Calculated properties

Crystal  Symmetry  Case  Method  Ionization potential [eV]
PSi  -  two-dimensional structure  HSE06@PBE  6.2
MoSeTe  -  two-dimensional structure  DFT (LDA)  5.3
BiCuSeO  P4/nmm  (100) surface, 4.0 Å film  HSEsol  4.6
(11-20)-oriented ordered InP0.2As0.2Sb0.6 surface  R3m, no. 160  6.7 Å thick film  PBEsol+D3(BJ)  4.7